Calculated properties

rev-vdW-DF2 gives CH₃CNC* → CH₂CNC* + H* on Ru(101̄5) a transition-state C–H bond length for the bond being broken of 1.61 Å, a magnitude of the imaginary vibrational wavenumber at the saddle point, slab kept rigid of 901 cm^-1, a net adsorbate charge at the transition state from Bader analysis of -0.88 e and a zero-point energy contribution to the forward activation barrier of -0.13 eV.